DFT results

harmonic transition-state theory on optB88-vdW//rev-vdW-DF2 run on *H2O → *OH + *H on Rh(211) predosed with chlorine to 5.6 atoms nm⁻², 1.07 nm² cell (remark: the same calculation in rev-vdW-DF2 missed its lab check on clean surfaces' barriers) finished: log10 of the forward rate constant in s⁻¹ (200 °C) = 2.6, log10 of the forward rate constant in s⁻¹ (300 °C) = 4.4, log10 of the forward rate constant in s⁻¹ (400 °C) = 5.6, log10 of the backward rate constant in s⁻¹ (300 °C, per site at unit coverages) = 7.8, log10 of the reaction probability per collision from the gas (300 °C, if the layer doesn't block it) = -5.4